{"formula": "Al₂ScLaO₆", "sg": "P-3m1, no. 164", "xc": "GGA-PBEsol", "mean electron effective mass [m_e]": 0.40}